DFT results

| crystal | symmetry | system | functional | remark | result |
|---|---|---|---|---|---|
| W3NbC4 | P4/mmm, No. 123 | - | WC | - | density of states N(E) averaged over approximately EF ± 0.2 eV 0.488 states/eV per atom |
| Ca3Zr3Sn2C2 | P-4m2 | +1% biaxial strain in the (100) plane | PBEsol | - | density of states N(E) averaged over approximately EF ± 0.2 eV 0.518 states/eV per atom; ΔE vs. the undeformed cell 2.555 meV per atom; half-trace of the in-plane stress tensor (compression negative) 2.012 GPa |
| ordered MnS0.5Te0.5 | P3m1, No. 156 | - | PBE | not the ground state | density of states N(E) averaged over approximately EF ± 0.2 eV 0.462 states/eV per atom; mean carrier speed at the Fermi energy 1.535 10⁵ m/s; spin polarization ratio near the Fermi energy -53.69 %; max. atomic spin moment ms 4.371 Bohr magnetons |
| titanium mononitride | - | - | r2SCAN | - | density of states N(E) averaged over approximately EF ± 0.2 eV 0.414 states/eV per atom; mean carrier speed at the Fermi energy 7.202 10⁵ m/s |
| MnSnS3 | R3 | - | r2SCAN | - | density of states N(E) averaged over approximately EF ± 0.2 eV 0.462 states/eV per atom; spin polarization ratio near the Fermi energy 34.15 %; max. atomic spin moment ms 4.256 Bohr magnetons |
| HfRuN2 | P-6m2, No. 187 | - | PBE | - | density of states N(E) averaged over approximately EF ± 0.2 eV 1.123 states/eV per atom; mean carrier speed at the Fermi energy 2.001 10⁵ m/s |
| cesium hexachlorotungstate(IV) | Fm-3m, No. 225 | using the Rb2WCl6 cell parameters | PW91 | - | density of states N(E) averaged over approximately EF ± 0.2 eV 1.204 states/eV per atom |
| potarite (PdHg) | P4/mmm | - | PBEsol | - | density of states N(E) averaged over approximately EF ± 0.2 eV 0.266 states/eV per atom; mean carrier speed at the Fermi energy 10.06 10⁵ m/s; G_Hill 38.00 GPa; Hill-averaged Young's modulus 104.9 GPa; elastic constant C11 188.6 GPa; elastic constant C12 113.3 GPa |
| CrMoN2 | P3m1 | -1.5% biaxial strain in the (0001) plane | BLYP | - | density of states N(E) averaged over approximately EF ± 0.2 eV 0.516 states/eV per atom |
| niobium indium carbide MAX phase | P6_3/mmc, No. 194 | under biaxial strain of +0.75% in the (11-20) plane | PBEsol | - | density of states N(E) averaged over approximately EF ± 0.2 eV 0.446 states/eV per atom; ΔE vs. the undeformed cell 1.699 meV per atom; half-trace of the in-plane stress tensor (compression negative) 2.634 GPa |
| HfNiGe2 | Pmc2_1, No. 26 | under biaxial strain of +1.5% in the (001) plane | r2SCAN | - | density of states N(E) averaged over approximately EF ± 0.2 eV 0.517 states/eV per atom |
| CrFe3O6 | R3 | - | PBE | - | density of states N(E) averaged over approximately EF ± 0.2 eV 0.609 states/eV per atom; spin polarization ratio near the Fermi energy -7.04 %; max. atomic spin moment ms 3.666 Bohr magnetons |
| TaVC | P3m1 | - | PBEsol | - | density of states N(E) averaged over approximately EF ± 0.2 eV 0.390 states/eV per atom; mean carrier speed at the Fermi energy 2.597 10⁵ m/s; free-carrier plasma energy averaged over all directions 2.583 eV; ħω_p,ab 2.508 eV; bulk resistivity × MFP, directional mean 26.26 10⁻¹⁶ Ω m²; ρλ figure of merit for basal-plane transport 27.82 10⁻¹⁶ Ω m² |
| TaMoS4 | Pm, No. 6 | - | rev-vdW-DF2 | - | density of states N(E) averaged over approximately EF ± 0.2 eV 0.447 states/eV per atom |
| Ge2VSbSe5 | P3m1, No. 156 | - | PBE+D2 | - | density of states N(E) averaged over approximately EF ± 0.2 eV 0.351 states/eV per atom; spin polarization ratio near the Fermi energy 97.02 %; max. atomic spin moment ms 1.916 Bohr magnetons |
| CuTiN2 | P6_3/mmc, No. 194 | using the CuMoN2 cell parameters | PBEsol | doubtful | density of states N(E) averaged over approximately EF ± 0.2 eV 0.729 states/eV per atom |